Calculated properties

Calculations on a P-on-Sb substitution (P_Sb) in BiSbTe₃ (space group P2/m, monoclinic) (chemically ordered alloy, elemental reservoirs (Δμi = 0 for all species)) with rev-vdW-DF2 with HSE06 band edges (remark: an unsure finite-size correction; not checked against measurements) yield a ΔHf (EF = E_VBM + Eg/2) of 0.84 eV and a stable charge state q at midgap EF of 0.00 e.
With ωB97M-V//r2SCAN+rVV10, we obtain for the reaction TiCl3* → TiCl2* + Cl* (further dissociation; following TiCl4 → TiCl3* + Cl*; the grafted Ti is bonded to two O of the surface) on m-HfO₂(-111) (clean) (1.31 nm² surface cell) (remark: not checked against measurements) a reaction energy (negative = exothermic) of -0.12 eV.
Calculations on W transport along the Σ11 (113)/[1-10] symmetric tilt grain boundary in face-centred cubic Ir with r²SCAN (remark: this method missed its lab check) yield a total activation energy for diffusion along [1-10] of 2.91 eV, a total activation energy for diffusion along [33-2] of 4.32 eV, an activation energy in the easiest direction minus the bulk value of -1.96 eV and a Qgb,min − Q_bulk + E_seg of -2.00 eV.
Calculations on an O atom (bonded to 3 Ga; 3.36 Å from the defect) at an O vacancy holding one H (charge -1; as H on metal; the missing O was bonded to 1 In and 2 Ga; nearest metals In at 1.9 Å, Ga at 2.0 Å, Ga at 2.8 Å, Ga at 3.5 Å and Ga at 3.6 Å) in amorphous indium-gallium oxide (1:5 In:Ga) with r²SCAN (remark: not checked against measurements; a learned potential made the glass; it may ionize in a larger cell; metals trap two of the electrons, and in HSE06 such forms are almost never as stable as charge +1; without the cell's charged background, about 0.2 eV higher per unit of positive charge; with the core hole its sign may differ) yield an initial-state O 1s binding energy relative to the average for oxygen in the defect-free film of 0.01 eV and a change in the atom's initial-state O 1s binding energy on introducing the defect of 0.09 eV.
With ωB97M-V/SMD//B3LYP-D4, we obtain for Sc–O bond cleavage by H₃PO₄ in the scandium silicate cluster model Sc(OH)₂(H₂O)-OSi(OH)₃ in aqueous solution (3 additional explicit H₂O, etchant at 1 mol L⁻¹, path starting with binding of the new group at the metal center) (remark: this method missed its lab check; includes the metal's uptake of water; the metal may hold too few waters; forms with a further bridge, which can be much lower, were left out) a Gibbs energy change ΔG for forming the prereaction complex from the separated reactants at 25 °C of -88.1 kJ/mol, a ΔG of TS1 for Sc-O bond formation at 25 °C with respect to the separate reactants of -67.6 kJ/mol, a ΔG(INT1) at 25 °C relative to separated reactants (scissile bond intact, incoming non-water ligand coordinated to the metal) of -121.5 kJ/mol, a relative Gibbs energy of TS2 (hydrogen transfer, 25 °C, separated reactants as zero) of -79.3 kJ/mol, a free energy of intermediate 2, with the bond unbroken and a new non-aqua ligand on the metal centre, relative to the isolated reactants at 25 °C of -86.5 kJ/mol and a free energy of the third transition state (Sc-O bond breaking) with respect to the isolated reactants at 25 °C of -69.0 kJ/mol.
Calculations on the band of the Si-O stretch of OH bonded to Si (mixed with the bend of OH bonded to Si; motion of the slab's own bonds; the lower in wavenumber of 2 such; 2 modes per cell) at the reacting site before the step O-MoCl4* + BEt3 → O-MoEtCl3* + BEt2Cl (earlier: MoCl5 binds at O-H and loses Cl as HCl) on hydroxylated α-cristobalite SiO₂(101) (single silanols, 4.9 OH/nm²) (cell area 1.6 nm²) with GGA-PBEsol (remark: not checked against measurements) yield an IIR per cell (E ⊥ surface) of 39 km/mol.
Calculations on the C-vacancy pair (Cᵢ–V_Al) in Al₃Sc (space group Pm-3m, cubic) with PBEsol + defect scattering theory (remark: not checked against measurements) yield a residual resistivity increase per at.% of defects, dilute limit of 17.2 μΩ cm per at.%.
Calculations on the reactant adduct in the vapor-phase protolysis step W(OH)₃Cl₃ + H₂O → W(OH)₄Cl₂ + HCl (2S+1 = 1) with PBE0-D3(BJ)//ωB97X-D3(BJ) (remark: not checked against measurements) yield a relative enthalpy at 298 K (vs. separated reactants) of -54.4 kJ/mol.